- wolframite InTaO4 (space group #13), Pt_In, with 12.5% platinum: BEEF-vdW total magnetic moment per cell 0.999 Bohr magnetons, maximum site-projected spin moment 0.590 Bohr magnetons
- LiBaOH (space group P4/nmm), neutral O vacancy, 32-atom cell: DFT (r2SCAN) total magnetic moment per cell 0.000 Bohr magnetons, maximum site-projected spin moment 0.000 Bohr magnetons
- 1T-PtS2, platinum-site vanadium, with 11.1% vanadium: r²SCAN+D3(BJ) (remark: doubtful: the moment doesn't fit the electron count, so bands are partly filled on this k-mesh) total magnetic moment per cell 1.516 Bohr magnetons, maximum site-projected spin moment 1.530 Bohr magnetons
- A-type Y2O3 (space group P-3m1), H substituting for O (6-fold site), 3.7% H: r²SCAN+rVV10 total magnetic moment per cell 1 Bohr magnetons, maximum site-projected spin moment 0.098 Bohr magnetons